Calculated properties

r²SCAN gives Fe3Zn in Cmmm an atomic volume of 12.2 Å3/atom. r²SCAN gives the (210) facet of SrPd8Cu4 intermetallic in I4/mmm a surface energy γ of 1.55 J m⁻². HSE06 predicts that the potassium germanide KGe in I4_1/acd has a computed minimum direct energy gap of 1.74 eV. Boltzmann equation in PET-MAD, on a structure that the potential relaxed and DFT didn't predicts that the mercury selenide HgSe in F-43m (temperature: 300) has a MLIP-predicted mean relative line width of the phonon modes at room temperature from the Peierls-Boltzmann equation of 14.53 %. G0W0 from r2SCAN gives monoclinic MgO4W a computed minimum direct gap minus fundamental gap from G0W0, excluding exciton binding of 0.04 eV. r²SCAN predicts that SeSi2 in Cmcm has a r2SCAN electron-phonon coupling constant λ at a doping of 0.05 electrons per atom of 0.39, an Allen-Dynes logarithmic average frequency ωln for n-type doping of 0.05 carriers per atom, calculated with r2SCAN of 17.6 meV, an anisotropic Tc at a doping of 0.05 electrons per atom (r2SCAN) of 0.6 K and a SC transition temperature (r2SCAN, electron-doped, 0.05 e⁻/atom) of 0.6 K. r2SCAN+rVV10 predicts that the potassium telluride K5Te3 in I4/m has a ρ_calc of 3.24 g/cm^3, an energy above the lowest-energy combination of other phases of -20 meV/atom and a cohesive energy per atom of 2.69 eV atom⁻¹. r2SCAN+rVV10 gives the scandium bismuth telluride Sc5Bi4Te in I4/m a ρ_calc of 7.46 g/cm^3, an energy above the lowest-energy combination of other phases of 8 meV/atom, a cohesive energy per atom of 4.34 eV atom⁻¹ and a density of states at the Fermi level of 0.29 per eV per atom. r²SCAN predicts that Sc3Ni3Al in Cmcm has a ρ_calc of 4.96 g/cm^3, an energy above the lowest-energy combination of other phases of 29 meV/atom, a cohesive energy per atom of 4.76 eV atom⁻¹ and a density of states at the Fermi level of 0.57 per eV per atom. r²SCAN predicts that the scandium sulfide ScS2 in C2/m has a lattice thermal conductivity along the a axis at room temperature from the Boltzmann transport equation with r2SCAN of 3.80 W/m·K, a κL along b at room temperature (r2SCAN, phonon BTE) of 10.03 W/m·K, a c-axis phonon thermal conductivity κph at room temperature (Boltzmann transport equation, r²SCAN meta-GGA) of 9.34 W/m·K, a phonon mean free path at 50% cumulative lattice thermal conductivity at room temperature (BTE, r2SCAN) of 28.3 nm, an average lattice thermal conductivity κL at room temperature without isotope scattering (Boltzmann transport equation, r2SCAN) of 7.80 W/m·K and a four-phonon contribution to the total scattering rate of heat-carrying phonons at room temperature (BTE, r2SCAN) of 9.6 %. r2SCANh, of the electrons alone, at long wavelengths predicts that double perovskite Ca3O6W has a birefringence Δn of 0.035 and a RI of 1.966. r2SCAN with the gap of HSE06, with independent particles gives the lithium titanium oxide Li4TiO4 in Cmcm a 633 nm k value of the film of 0.00 and a film RI at 633 nm of 1.80.